PET-OMat-S (machine-learned potential) predicts that MoRuSi (F-43m) has a volume per atom of 16 Å³ per atom.